Calculated properties

[PET-OMat-S (machine-learned potential)] CoFe3P4 (Pm, #6), neutral iron-on-phosphorus antisite defect (site 1 of 4), 32-atom host supercell, chemical potentials taken from the elemental phases: formation energy = 2.3 eV
[r2SCAN+D4+SOC] beta-ITe, neutral vacancy on the tellurium sublattice (5-fold site), I-rich environment, 24 atoms per supercell (remark: doubtful: it includes the strain energy of another functional's geometry): formation energy = 0.6 eV